First-principles data

Compound; Space group; Theory; Result
Ti4C3N; Pm-3m, cubic; DFT-PBEsol; "electronic DOS in a window of about ±0.2 eV centered on the Fermi energy 0.221 states/eV per atom; GH 207.1 GPa; VRH Young's modulus 497.0 GPa; elastic tensor component C11 580.5 GPa; elastic tensor component C12 124.0 GPa; elastic tensor component C44 194.1 GPa"
NaFeAs; P4/nmm, tetragonal; optB88-vdW; electronic DOS in a window of about ±0.2 eV centered on the Fermi energy 0.538 states/eV per atom